r2SCAN+rVV10 shifted to the HSE06 gap gives TlHgBrF2 (space group P21/m) a refractive index n along [010] at λ = 589 nm of 2.10, an index of refraction at 589 nm along a principal axis tilted 40° from a of 2.15 and a n (λ = 589 nm, E at 25° to c) of 2.27.

r2SCAN+rVV10 gives Na₂Pb₂US₆ (space group C2/m) a hole effective mass along [010] of 0.54 mₑ, a hole effective mass mh* at 9° from the (100) normal of 0.74 mₑ and a hole effective mass mh* at 9° from [001] of 5.2 mₑ.

r2SCAN predicts that LiMn₃S₆ (space group C2/m) has a 3d-projected local density of states at the Fermi level per eV per manganese atom of 0.042 and a 3p-projected local density of states at the Fermi level per eV per sulfur atom of 0.036.

r2SCAN+rVV10 predicts that CsAgHg₂Cl₆ (space group C2/c) has an electric field gradient Vzz at Cs of 4.10 ×10²¹ V/m², a ηQ(Cs) of 0.54, an unsigned quadrupole coupling constant (QCC) of Cs of 0.340 MHz, a highest zero-field quadrupole resonance frequency of the Cs nuclei of 0.071 MHz, an electric field gradient Vzz at Ag of -15.9 ×10²¹ V/m² and a ηQ(Ag) of 0.16.

r2SCAN gives Ba₂ErCu₄O₈ (space group Cmmm) an atomic volume of 13.3 Å³/atom.

r2SCAN+rVV10 shifted to the HSE06 gap predicts that C₁₆H₁₆N₄O₃ (space group P1̄) has an index of refraction at 589 nm along a principal axis tilted 19° from a of 1.52, a n (λ = 589 nm, E at 39° to b) of 1.95 and a n (λ = 589 nm, E at 22° to c) of 2.89.

r2SCAN+rVV10 shifted to the HSE06 gap gives C₈H₁₅F₃N₄O₄ (space group P2₁) a n∞ of 1.56, a clamped-ion dielectric permittivity ε(∞) of 2.43, a refractive index at 589 nm of 1.57, a long-wavelength Δn of 0.124, a 589 nm birefringence of 0.131 and an Abbe value of 60.

r2SCAN predicts that Rh₅Zn₄In (space group P4/mmm) has a bandwidth of hyperbolic dispersion of 0.00 eV and a mean imaginary part of the interband dielectric function from 800 to 2500 nm of 16.

r2SCAN gives YZn (space group Pnma) an Y local moment of 0.14 μB.

r2SCAN predicts that FePt₄Au (space group P4/mmm) has a reflectivity (450 nm) of 64 %, a reflectivity (550 nm) of 68 %, a reflectivity (633 nm) of 70 % and a reflectivity (650 nm) of 70 %.

r2SCAN+rVV10 predicts that YTe₂Se (space group Cmcm) has a real dielectric function ε1(633 nm) of -4.5 and an imaginary relative permittivity (2nk) at 633 nm of 2.3.

r2SCAN predicts that TaRh₂Ir (space group P4/mmm) has a formation enthalpy of -0.69 eV per atom.